Calculated properties

Crystal & Symmetry & Theory & Remark & Energy of formation [eV per atom] \\
\hline
Ruddlesden–Popper Sr3Ti2O7 & I4/mmm & r2SCAN & - & -3.44 \\
Sn2Ge5S7 & R-3m & r2SCAN & - & -0.21 \\
TiMo2Ni & R-3m & r²SCAN-L & doubtful: it includes the strain energy of another functional's geometry & 0.24 \\
CsGa$_{6}$ & #221 & LAK & doubtful: it includes the strain energy of another functional's geometry & -0.14 \\
CuNCO & #11 & LDA & doubtful: it includes the strain energy of another functional's geometry & -0.38 \\
Lu$_{3}$MnFeSb$_{3}$O$_{14}$ & #166 & PBEsol & not the ground state & -2.19 \\
Hg5SeTe4 & I-4m2 & SevenNet-l3i5 (machine-learned potential) & - & -0.18 \\
Pt$_{2}$Tl$_{3}$ & #164 & PBEsol & - & -0.03 \\
Cs4CdBi2Cl12 & R-3m & PBEsol & - & -1.55 \\
Sc3NiCu2Al3 & P-62m & MS-B86bl & - & -0.55 \\
C$_{7}$H$_{7}$BrO$_{4}$ & #2 & LDA & doubtful: it includes the strain energy of another functional's geometry & -0.63 \\
Mn2NiGe & P4/mmm & LDA & - & -0.07 \\